DFT results

formula & symmetry & method & E$_{f}$ [eV/atom] & expt. \\
\hline
TiBr2 & P-3m1 & r2SCAN+D4 & -1.4 & formation enthalpy -402 kJ/mol (298.15 K) \\